InGaZnO₄ with an amorphous structure, O atom (bonded to 3 In and 1 Zn; 2.63 Å from the defect) at an O vacancy holding one H (charge +1; as H on metal; the missing O was bonded to 3 In and 1 Zn; nearest metals Zn at 1.8 Å, In at 2.2 Å, In at 2.3 Å, In at 2.5 Å and Zn at 3.0 Å) by HSE06 on r2SCAN geometries (remark: such values missed their lab check; a learned potential made the glass) => C_Q(¹⁷O) 1.90 MHz
In-Ga-Zn oxide (amorphous, 2:1:1 metal atomic ratio), O atom (bonded to 1 In, 1 Ga and 1 Zn; 3.08 Å from the defect) at interstitial H (charge -1; as H on metal; nearest metals Zn at 1.5 Å, Ga at 2.1 Å, In at 2.6 Å, In at 3.2 Å and Ga at 3.5 Å) by LAK on r2SCAN geometries (remark: such values missed their lab check; a learned potential made the glass; usually not the lowest form at this charge; the sign means little, as η is near 1) => C_Q(¹⁷O) -2.12 MHz